Calculated properties

a-Ga-Zn-O (cation ratio Ga:Zn = 5:1), O atom (bonded to 3 Ga; 3.23 Å from the defect) at an O vacancy (charge 0; the missing O was bonded to 3 Ga; nearest metals Ga at 1.6 Å, Ga at 1.6 Å, Ga at 2.9 Å, Zn at 3.7 Å and Ga at 3.7 Å) by HSE06 on r²SCAN geometries (remark: such values missed their lab check; a learned potential made the glass) => C_Q(¹⁷O) 5.85 MHz
elementary step SiH₃Cl* → SiH₃* + Cl* on the Cl-precovered (9.9 per nm²) Si-terminated CoSi₂(111) surface, 1.12 nm² cell by r²SCAN+rVV10//rev-vdW-DF2 (remark: the same calculation in rev-vdW-DF2 missed its lab check on clean surfaces' barriers; the layer has a lower arrangement that the search missed; the saddle has no imaginary mode on a rigid slab; the layer rearranges into a higher form than its reference, and a lower one may exist; may include a further rebuilding of the surface; DFT didn't follow the whole path; it binds differently on the clean surface) => ΔΔE_TS (covered − clean, each vs. gas phase) 2.54 eV
hydroxyl-terminated α-Al₂O₃(0001) at a bridging OH coverage of 15.3 nm⁻², F atom (in a molecule with no bond to the surface; bonded to Cl) of intact adsorbed ClF3, coverage 0.73 per nm² by HSE06 ΔSCF on r²SCAN+rVV10 geometries (remark: its lab check passed, but had no case like this; less sure, as electrons probably drifted into a level that the hole pulls down; a charge-transfer final state, so the main line may lie higher) => BE(F 1s) relative to E_vac of the surface prior to adsorption (single-line experimental calibration) 689.74 eV
initially bare amorphous InGaZnO₄ surface with O replaced by 2 F (3.4 per nm²), recoil ejection of ZnF from the surface, kick along the outward normal to the group ZnF as a whole with ligands that it shared with its neighbours, which has 2 Zn-O, 2 Zn-F and 1 F-Ga bonds to the surface and whose Zn lies 1.20 Å below the highest atom, 1.16 nm² cell at 0 K by DFT-r2SCAN (remark: not checked against measurements; a learned potential made the glass) => energy to remove a neutral ZnF fragment to infinity without any relaxation 8.74 eV
α-cristobalite SiO₂(101) slab bearing 4.9 single silanols (≡Si-OH) per square nanometer of surface, band of the rock of CH3 bonded to C (mixed with the C-C stretch of CH3 bonded to C; the 2nd highest in wavenumber of 3 such; 2 modes per cell) at the reacting site after the step O-HfCl3* + iPrOH → O-HfCl2(OiPr)* + HCl (earlier: HfCl4 binds at O-H and loses Cl as HCl), 1.6 nm² cell by rev-vdW-DF2 (remark: not checked against measurements; the product may have lower forms) => per-cell infrared absorption intensity for light polarized normal to the surface 8.8 km/mol
wurtzite GaN, complex of gallium-site boron and nitrogen-site fluorine, charge +1, spin 1/2, about C1 symmetry, nucleus: Ga with 4 N at 1.93 to 1.96 Å, 3.15 Å from the atom with the most spin by PBEsol on HSE06 geometries (remark: this charge is never the stable one; the isotropic part lacks core polarization) => ⁶⁹Ga isotropic hyperfine coupling 98.9 MHz, ⁶⁹Ga anisotropic hyperfine parameter b (A∥ = a + 2b) 3.08 MHz
non-crystalline In–Ga–Zn oxide with [In]:[Ga]:[Zn] = 1:4:1, O atom (bonded to 1 In and 2 Ga; 2.74 Å from the defect) at interstitial H (charge -1; as H on metal; nearest metals Ga at 1.7 Å, Ga at 1.8 Å, Ga at 2.7 Å, Ga at 2.9 Å and Zn at 3.2 Å) by HSE06 on r²SCAN geometries (remark: such values missed their lab check; a learned potential made the glass; usually not the lowest form at this charge) => C_Q(¹⁷O) 5.85 MHz
unsupported 4-cation-layer (101) slab cleaved from ferroelectric o-Hf₀.₅Zr₀.₅O₂ (Pca21), polar axis c, Hf and Zr in alternate planes, 1×2 cell, with 1 × (O²⁻ added on the positive face and O²⁻ taken off on the negative face) per 74 Å² cell by r²SCAN+rVV10 (remark: not checked against measurements; the bare film is only metastable; it may have no barrier to the lower form; only metastable) => (E − E_bare)/N for N charge pairs placed on the film's surfaces -0.605 eV, change in ionization potential relative to the bare film (from the bulk VBM, averaged over both surfaces) 0.54 eV
solution-phase equilibrium [CeF₅(H₂O)₂]⁻ ⇌ [CeF₅(OH)]²⁻ + H₂O + H⁺ in water by ωB97M-V/SMD//B3LYP-D4 with no outer waters and a literature proton hydration energy (remark: this method missed its lab check; the method's mean absolute error on like measurements is 4.1 log units) => −log₁₀ Ka (T = 25 °C) 7.6, standard reaction Gibbs energy at 25 °C 43.4 kJ mol⁻¹
amorphous In-Zn oxide (In:Zn = 1:2), Zn atom (bonded to 4 O at 1.95 to 1.98 Å), defect-free, quenched sample 4 by HSE06 on r²SCAN geometries (remark: such values missed their lab check; a learned potential made the glass) => electric quadrupole interaction constant C_Q(⁶⁷Zn) -10.3 MHz
Si-I, complex of platinum on a lattice site and selenium on a lattice site, charge 0, spin 1, about C3v symmetry, nucleus: Si with 4 Si at 2.36 Å, 3.81 Å from the atom with the most spin, mean of 6 alike by r²SCAN on HSE06 geometries (remark: the ground state is unsure; sensitive to the k-mesh; rough, as it's sensitive to the k-mesh; the isotropic part lacks core polarization) => isotropic part of the ²⁹Si hyperfine tensor -21.1 MHz, A_dip(²⁹Si) (A∥ = A_iso + 2A_dip) -1.86 MHz
diamond-cubic Ge [Fd-3m], interstitial Fe, at the measured lattice, charge +1, spin 3/2, about C3v symmetry, nucleus: Ge with 4 Ge at 2.44 to 2.49 Å and 1 Fe at 2.92 Å, 2.92 Å from the atom with the most spin, mean of 3 alike by PBEsol on HSE06 geometries => atomic spin population (Voronoi partitioning) -0.011 electrons
unsupported ultrathin film of rutile-phase SnO₂ (P42/mnm) consisting of 6 cation planes parallel to (110), 2×1 cell, bare, doped with 1 Ge for Sn per 43 Å² cell, dopants in the second cation layer by r²SCAN+rVV10 (remark: not checked against measurements; the k-mesh can miss a band edge) => ionisation potential of the dopant-side surface 7.84 eV, IP (far surface) 7.76 eV, electron affinity of the surface near the dopants 6.54 eV, electron affinity Eea of the film face away from the dopants 6.45 eV, theoretical band-gap energy (counting any surface states) 1.30 eV
the gas-phase abstraction Cu(Me-amd) + NH2 → Cu(CH3NC(CH2)NCH3) + NH3, Me-amd: N,N'-dimethylacetamidinate by ωB97X-D3(BJ) => reaction entropy ΔSr (298 K, 1 bar) -7.5 J/(mol K), ZPE correction to ΔH_rxn 3.8 kJ mol⁻¹
freestanding ZrO₂ membrane with (001) faces and 6 cation layers, derived from the monoclinic P21/c polymorph, 2×1 cell, bare, doped with 1 Be for Zr and 1 O vacancy per 54 Å² cell, dopants in the second cation layer by LDA on r²SCAN+rVV10 geometries (remark: the same calculation in r2SCAN+rVV10 missed its lab check; the doped film is only metastable with the dopants in the middle) => segregation energy per Be atom from the film center, negative if favored -0.616 eV per Be
gas-phase dissociation Sc(SMe)3 → Sc(SMe)2 + SMe by PBE0-D3(BJ)//ωB97X-D3(BJ) (remark: not checked against measurements) => bond dissociation energy at 0 K 3.75 eV
solid Mn(C5H4I)(CO)3 (C5H4I has SMILES Ic1cc[cH-]c1), molecular crystal, space group P212121, 4 formula units per primitive cell by r²SCAN-D4//rev-vdW-DF2 (remark: the same calculation in rev-vdW-DF2 missed its lab check on differences between like compounds; melting and decomposition are ignored; this method overstates metal-organics' vapor pressures, on average over tenfold; a very soft mode may overstate the entropy and pressure) => log10 of the vapor pressure in Pa at 0 °C 0.5, log10 of the vapor pressure in Pa at 25 °C 1.8, log10 of the vapor pressure in Pa at 50 °C 2.9, log10 of the vapor pressure in Pa at 100 °C 4.6, T_sub(P_vap = 1 Torr) 306 K
tetragonal SrTiO₃ [I4/mcm], titanium-site osmium, charge +1, spin 3/2, about C1 symmetry, nucleus: O with 1 Os at 1.95 Å, 1 Ti at 1.98 Å and 2 Sr at 2.70 Å, 1.95 Å from the atom with the most spin, mean of 2 alike by DD-PBE0 on HSE06 geometries (remark: some of the distortion may be the host's own) => ¹⁷O Fermi contact term -1.17 MHz, ¹⁷O dipolar hyperfine coupling T (A∥ = a_iso + 2T) 3.30 MHz, e²qQ/h for ¹⁷O -3.83 MHz, atomic spin population (Voronoi partitioning) 0.130 electrons
a single F adatom on bare InP(110) by HSE06//r²SCAN+rVV10 (remark: the same calculation in r2SCAN+rVV10 missed its lab check on barriers) => lowest-barrier direction's hop activation energy 0.572 eV, adatom migration barrier for hopping in the second most favorable direction 0.966 eV
the reaction Ru(hfac)2(CO)2(g) + Al(CH3)3(g) → Ru(s) + Al(hfac)(CH3)2(g) + Hhfac(g) + 1/2 C2H4(g) + 2 CO(g), Hhfac: hexafluoroacetylacetone (enol), hfac: hexafluoroacetylacetonate by r²SCAN+rVV10//rev-vdW-DF2 (remark: this method missed its lab check, putting depositions too far uphill) => ΔE_rxn (electronic) 0.77 eV, Gibbs free energy of reaction at 200 °C and 1 bar partial pressure of each gas -1.26 eV, Gibbs free energy of reaction at 300 °C and 1 bar partial pressure of each gas -1.65 eV, Gibbs free energy of reaction at 400 °C and 1 bar partial pressure of each gas -2.04 eV
isolated W adatom on clean wurtzite ZnO(101̄0) by r²SCAN+rVV10 (remark: this method missed its lab check on metal adatoms; a lower site may have been missed; one such structure, met by chance) => E_ads (free-atom reference) after it has entered or rearranged the surface -5.660 eV
GaF₃(011̄2), fivefold site, ligand transfer F* + Ga(NMe2)3 → NMe2* + GaF(NMe2)2, which hands NMe2 to a top Ga atom (originally bonded to 5 F), 2.01 nm² cell by r²SCAN+rVV10 (remark: the saddle may be that of another motion) => r(N-Ga) at the TS, bond formed 1.90 Å, r(Ga-F) at the TS, bond formed 1.86 Å, Ga-N separation at the saddle point (bond broken in the reaction) 3.45 Å, lower bound on the imaginary frequency of the transition state 46 cm⁻¹
rutile GeO2 (P42/mnm) with Sb on 2.08% of the Ge sites (7.5×10²⁰ cm⁻³), periodic array of neutral dopants, at the undoped r2SCAN lattice, no spin-orbit coupling by LAK on r²SCAN geometries (remark: not checked against measurements) => zone-folding-corrected Fermi velocity ratio vF(doped)/vF(undoped band) 0.99, spectral weight of the unfolded band at the Fermi surface 95 %, fraction of the band's weight on antimony at the Fermi surface 5.0 %, band weight on replaced host atom (undoped, at FS) 1.2 %
monoclinic HfO2 [P21/c], N on O's site next to Sr on Hf's site, charge +2, spin 1/2, on the O site with 3 Hf at a mean 2.08 Å, about C1 symmetry, nucleus: Hf with 7 O at 2.03 to 2.36 Å, 3.24 Å from the atom with the most spin by PBEsol on HSE06 geometries => atomic spin population (Voronoi partitioning) 0.013 electrons
amorphous In-Ga-Zn oxide (In:Ga:Zn = 1:2:1), O atom (bonded to 1 In, 1 Ga and 1 Zn; 3.10 Å from the defect) at interstitial H (charge -1; as a hydroxyl; nearest metals Zn at 2.5 Å, Ga at 2.5 Å, Ga at 2.6 Å, Zn at 2.9 Å and Ga at 3.1 Å) by DFT-r2SCAN (remark: such values missed their lab check; a learned potential made the glass; it may ionize in a larger cell; metals trap two of the electrons, and in HSE06 such forms are almost never as stable as charge +1; includes a lasting rearrangement of the glass) => C_Q(¹⁷O) 4.91 MHz, EFG asymmetry parameter η 0.47
bare Rh(111), Co atom (bonded to H and 4 C, and to 3 Rh of the surface) of intact adsorbed CoCp2, coverage 1.01 per nm² by r²SCAN ΔSCF on r²SCAN+rVV10 geometries (remark: its lab check passed, but had no case like this; partly dissociated, with a bond stretched by over 18%; includes a rearrangement of the slab; its calibration, in a metal, may not carry over; about the mean of a spin-split line; may include a change of magnetic state; less sure for a transition metal in a compound) => Co 2p3/2 BE (vs. EF, one-point calibration to experiment) 778.02 eV
initially bare anatase TiO₂(001) surface at an adsorbed HF coverage of 7.0 nm⁻², 1.28 nm² cell by r²SCAN+rVV10 (remark: a rebuilt layer, which a real surface needn't reach; from a provisional projection; the starting surface has a lower form) => back-bond strength as mean ICOHP before modification, O–Ti bonds that stay intact at surface O bonding to 1 added H -2.69 eV, avg. ICOHP (O–Ti back bonds, intact), after modification, surface O bound to 1 added H -5.51 eV
hydroxylated bixbyite Y2O3(111), with 3.1 bridging OH per nm², C atom (in C5H7O2; bonded to 3 H and C; one of 2 alike) of reacted acetylacetone (enol) (split into C5H7O2 (on Y) and H (on O)), coverage 0.52 per nm² by r²SCAN ΔSCF on r²SCAN+rVV10 geometries (remark: its lab check passed, but had no case like this; other products may be lower) => BE(C 1s) relative to E_vac of the surface prior to adsorption (single-line experimental calibration) 289.54 eV
metathesis reaction BCl₂CH₃ + Al(CH₃)₃ → BCl(CH₃)₂ + Al(CH₃)₂Cl in the gas phase by r²SCAN-D4//ωB97X-D3(BJ) (remark: not checked against measurements) => enthalpy of reaction at 298 K -97.0 kJ mol⁻¹
zincblende GaP [F4̄3m], gallium-site chromium, charge 0, spin 3/2, about C3v symmetry, nucleus: Ga with 4 P at 2.35 to 2.36 Å, 3.81 Å from the atom with the most spin, mean of 3 alike by r²SCAN on HSE06 geometries => atomic spin population (Voronoi partitioning) 0.006 electrons
SiO₂ on Si₀.₇₅Ge₀.₂₅(001) strained to the silicon lattice, Si dangling bond (backed by two Si and one Ge, a model of the Pb1 centre) near the interface, 1.0 Å into the Si0.75Ge0.25 from interface 1, total charge -1, reaction: Si-H → bare Si + H in a nearby bond by HISS (remark: one path at one site in one model; the same calculation in HSE06 missed its lab check) => energy of the transition state relative to the neutral passivated site alone and an electron at the conduction edge of Si0.75Ge0.25 3.13 eV
non-crystalline In–Ga–Zn oxide with [In]:[Ga]:[Zn] = 5:1:3, O atom (bonded to 2 In and 1 Ga; 2.98 Å from the defect) at an O vacancy holding one H (charge +1; as H on metal; the missing O was bonded to 3 In and 1 Zn; nearest metals Zn at 1.9 Å, In at 2.1 Å, In at 2.2 Å, In at 2.8 Å and Zn at 3.0 Å) by DFT-r2SCAN (remark: not checked against measurements; a learned potential made the glass; without the cell's charged background, about 0.2 eV higher per unit of positive charge; with the core hole its sign may differ) => initial-state contribution to the O 1s binding energy shift from the average over O atoms in the defect-free film 0.20 eV, initial-state O 1s core-level binding energy shift relative to the same atom in the defect-free structure 0.09 eV